Calculated properties

At the r2SCAN on HSE06 geometries level, the Cl–Ge complex (Cl_O–Ge_Al) in α-Al2O3 (charge +1, spin 1/2, about C1 symmetry, nucleus: O with 1 Ge at 1.83 Å and 3 Al at 1.85 to 2.02 Å, 1.83 Å from the atom with the most spin) (remark: this charge is never the stable one; the sign means little, as η is near 1) shows a nuclear quadrupole coupling constant of ¹⁷O of -2.80 MHz.